DFT results

Within PBEsol, InGaO3 [No. 161] is found to have a directional harmonic mean hole mass ⟨1/mh*⟩⁻¹ of 1.553 mₑ.
An isolated sheet of CdZnCl2Br2 [No. 8] (2-layer) was studied in SCAN, where its directional harmonic mean hole mass ⟨1/mh*⟩⁻¹ equals 0.856 mₑ.
CdSnS2 [No. 160] was studied in r2SCAN+D3(BJ), where its directional harmonic mean hole mass ⟨1/mh*⟩⁻¹ equals 0.922 mₑ.
Al6AsP2Sb3 [No. 157] was studied in PBE (remark: doubtful: the gap is so narrow that the bands may be inverted), where its directional harmonic mean hole mass ⟨1/mh*⟩⁻¹ equals 0.249 mₑ.
An isolated sheet of SnPtS2Se2 [No. 10] (2-layer) was studied in r2SCAN+rVV10 (remark: doubtful), where its directional harmonic mean hole mass ⟨1/mh*⟩⁻¹ equals 0.892 mₑ.
YSc2Al2N5 [No. 71] was studied in PBE, where its directional harmonic mean hole mass ⟨1/mh*⟩⁻¹ equals 0.397 mₑ.
Within LDA, boron trioxide [No. 167] (remark: doubtful) is found to have a directional harmonic mean hole mass ⟨1/mh*⟩⁻¹ of 1.918 mₑ.
InGaAlAs3 [No. 44] was studied in PBEsol, where its directional harmonic mean hole mass ⟨1/mh*⟩⁻¹ equals 0.086 mₑ, its modulus of rigidity (Hill average) equals 35.09 GPa, its E_VRH equals 89.26 GPa, its Poisson's ratio from the Hill-averaged bulk and shear moduli equals 0.272 and its theoretical Vickers hardness (Hv, empirical model) equals 5.298 GPa.
SiGe2S6 [C2] was studied in r²SCAN, where its directional harmonic mean hole mass ⟨1/mh*⟩⁻¹ equals 0.981 mₑ.
An isolated sheet of Sn3Ge5S4Se4 [No. 6] (layer count 1) was studied in LDA, where its directional harmonic mean hole mass ⟨1/mh*⟩⁻¹ equals 0.481 mₑ.
An isolated sheet of ordered GaTe0.5Se0.5 [No. 186] (2-layer) was studied in PBE+D3(BJ), where its directional harmonic mean hole mass ⟨1/mh*⟩⁻¹ equals 0.214 mₑ.
Within PBEsol+D3, GaAl2PSbAs [P1] is found to have a directional harmonic mean hole mass ⟨1/mh*⟩⁻¹ of 0.213 mₑ.
Cd3SSeTe [Cm] was studied in PBE (remark: doubtful), where its directional harmonic mean hole mass ⟨1/mh*⟩⁻¹ equals 0.152 mₑ.
CdInAlO4 [R3m] was studied in RPBE, where its directional harmonic mean hole mass ⟨1/mh*⟩⁻¹ equals 2.812 mₑ.
Within r2SCAN+rVV10, GeBi2Te4 [No. 160] is found to have a directional harmonic mean hole mass ⟨1/mh*⟩⁻¹ of 0.434 mₑ.
Bi2Sb2S3Te3 [No. 8] was studied in PBE+D3(BJ), where its directional harmonic mean hole mass ⟨1/mh*⟩⁻¹ equals 0.245 mₑ.
Within PBE, HfSnS3O [No. 8] is found to have a directional harmonic mean hole mass ⟨1/mh*⟩⁻¹ of 1.004 mₑ.
Within PBE, Ga4AlP5 [Imm2] is found to have a directional harmonic mean hole mass ⟨1/mh*⟩⁻¹ of 0.229 mₑ, a modulus of rigidity (Hill average) of 50.28 GPa, an E_VRH of 124.1 GPa, a Poisson's ratio from the Hill-averaged bulk and shear moduli of 0.234 and a theoretical Vickers hardness (Hv, empirical model) of 7.593 GPa.
Within PBE, HfSnO4 [No. 18] (remark: doubtful) is found to have a directional harmonic mean hole mass ⟨1/mh*⟩⁻¹ of 1.658 mₑ.
Within optB88-vdW, CsRbY2Cd2N4 [No. 16] is found to have a directional harmonic mean hole mass ⟨1/mh*⟩⁻¹ of 1.165 mₑ.
Within PBEsol, LaYGa2O6 [No. 121] is found to have a directional harmonic mean hole mass ⟨1/mh*⟩⁻¹ of 0.848 mₑ and a highest phonon frequency at q = 0 for the cell used in the calculation of 727.8 1/cm.
HfSSe [No. 12] was studied in optB88-vdW, where its directional harmonic mean hole mass ⟨1/mh*⟩⁻¹ equals 0.298 mₑ.
Within LDA, In3GaSe3S [Pm] is found to have a directional harmonic mean hole mass ⟨1/mh*⟩⁻¹ of 0.145 mₑ.
Cd2Mg3ZnO6 [No. 1] was studied in mBJ, where its directional harmonic mean hole mass ⟨1/mh*⟩⁻¹ equals 1.862 mₑ.